When Zn2InSbO6 (space group R3) is calculated with the Wannier-Mott model (on r2SCAN's masses and permittivity) (remark: by the Wannier-Mott model), the calculated exciton binding energy E_b accounted for in the optical band gap is 0.15 eV.